DFT results

r2SCAN+rVV10 predicts that Mn2GaB6 (R-3m) has a magnetic moment of 0.78 μB per atom. HSE06 predicts that trigonal Sc3SeTe2 (P-3m1) (uniaxial strain ε = -3% along [0001]) has a calculated band gap of 0.00 eV. vdW-DF2 predicts that orthorhombic Ag5Co (Cmmm) (remark: not the ground state) has a density of states within about 0.2 eV of the Fermi level of 0.398 states/eV per atom, a spin polarisation near the Fermi level of -29.06 % and a largest spin moment on one atom of 1.793 μB. MS0 predicts that Sc2FeRu (P4/mmm) has a magnetic moment of 0.28 μB per atom. rSCAN gives CsCl-type cobalt monosilicide (Pm-3m) a largest spin moment on one atom of 0.977 μB. PBEsol+DMFT predicts that cubic AgRuVZn (F-43m) (keeping the VRuRhZn lattice) has a largest lasting moment of a d shell in the paramagnet of 0.827 μB, a largest instantaneous moment of a d shell of 2.046 μB and a mass enhancement of the quasiparticles of 1.570. r²SCAN predicts that tetragonal titanium(IV) oxide (I-4) (keeping the GeO2 lattice) (remark: without LO-TO splitting) has a highest zone-center phonon of 954 cm⁻¹. As measured, unstrained TiO2 (rutile, P42/mnm) has a highest zone-centre phonon of 826 cm⁻¹ (Raman-active B2g mode). r²SCAN predicts that rhombohedral gadolinium orthoaluminate (R-3c) has a largest spin moment on one atom of 6.867 μB. Experiment gives GdAlO3 (Pnma) an ordered moment of 6.1 μB (for Gd, below 0.83 of the Néel temperature, neutron diffraction). MS0 predicts that orthorhombic ordered PtCd0.5Zn0.5 (Pmmm) (keeping the Pt2AgZn lattice) has a density of states within about 0.2 eV of the Fermi level of 0.255 states/eV per atom and a mean Fermi velocity of 10.13 10⁵ m/s. PBEsol predicts that triclinic Cd5PbS4Te2 (P1) has a mean distance from Te to its 4 nearest neighbours of 2.841 Å. HSE06 predicts that Cu3Zn (P-6m2) has a density of states within about 0.2 eV of the Fermi level of 0.239 states/eV per atom and a mean Fermi velocity of 11.43 10⁵ m/s. r²SCAN predicts that orthorhombic ordered ScP0.25Sb0.75 (Cmmm) has a volume of 23.8 Å³ per atom. AM05 gives Mg2TaN3 (C2/m) a hole mass (harmonic mean over directions) of 0.501 m_e. PBEsol predicts that trigonal Cd5O6Zn (P31m) has a highest zone-centre vibration of the computed cell of 491.3 cm⁻¹ and an energy of mixing from ZnO and CdO in the P63mc structure of 5.363 meV/atom. PET-OMAD-S (machine-learned potential) predicts that monoclinic Li2N9Na (C2/m) has a bulk modulus of 35 GPa. BEEF-vdW gives ScRh2Pt (P4/mmm) a formation energy of -0.77 eV per atom. HSE06 predicts that YZr2N3 (P-3m1) has a bulk modulus of 237 GPa. PBEsol gives trigonal CN3Nb3Ta (P3m1) a formation energy of -0.64 eV per atom. PBEsol gives triclinic ordered ZnSi0.25Ge0.75N2 (P1) a bulk modulus of 187 GPa. rigid-ion Morse (force field) gives monoclinic O6SnSr2Zr (C2/m) a volume of 13.7 Å³ per atom. PBEsol predicts that rhombohedral Cr3Hf2Mn (R-3m) has an elastic constant C33 of 319.9 GPa, an elastic constant C44 of 74.60 GPa, a Poisson's ratio (Hill average) of 0.341, a longitudinal speed of sound in a polycrystal of 5.298 km/s, a transverse speed of sound in a polycrystal of 2.605 km/s and an elastic Debye temperature of 360.3 K. r²SCAN predicts that hexagonal ordered Si0.5Ge0.5 (P-6m2) (3 GPa) has a volume of 20.6 Å³ per atom. SevenNet-l3i5 (machine-learned potential) gives AlB2-type zirconium boride (ε = -2.4% along [1-100], all other strain components zero) an energy relative to the unstrained cell of 8.874 meV/atom and a uniaxial stress, positive in tension of -11.70 GPa. r²SCAN gives tetragonal Ag2GeLaSi (I4mm) a lowest optical phonon at the zone centre (negative if imaginary) of 77.88 cm⁻¹. r²SCAN predicts that orthorhombic ordered BaMgSe0.5S1.5 (Pmm2) (ε = +2% along [001], all other strain components zero) (remark: without LO-TO splitting) has a highest zone-center phonon of 334 cm⁻¹. r²SCAN predicts that monoclinic ClN3Pb (P2_1/m) (uniaxial strain ε = +0.8% along [001]) has a lattice constant a of 5.413 Å, a lattice constant b of 4.229 Å, a lattice constant c of 7.659 Å, a density of 5.490 g/cm³, a mean distance to the nearest neighbour of 1.842 Å and a shortest distance from Cl to its first shell of neighbours of 2.949 Å. PBEsol predicts that antiperovskite CSnY3 has a bulk modulus of 89 GPa. PBEsol predicts that hexagonal CuNTi3 (P6_3/mmc) has an elastic constant C33 of 301.4 GPa, an elastic constant C44 of 48.63 GPa, a Poisson's ratio (Hill average) of 0.285, a longitudinal speed of sound in a polycrystal of 6.774 km/s, a transverse speed of sound in a polycrystal of 3.714 km/s and an elastic Debye temperature of 523.8 K. HSE12 predicts that hexagonal AlAuV (P6_3/mmc) (remark: not the ground state) has a transverse speed of sound in a polycrystal of 2.620 km/s and an elastic Debye temperature of 343.8 K. HSE06 gives orthorhombic Fe2Pd7 (Fmmm) a formation energy of -0.34 eV per atom. LDA gives monoclinic ordered BiSeBr0.75Cl0.25 (Cm) a lowest optical phonon at the zone centre (negative if imaginary) of 22.51 cm⁻¹. LDA predicts that triclinic AlGaMgSe3Te (P1) (remark: doubtful: it includes the strain energy of another functional's geometry) has a formation energy of -0.75 eV per atom.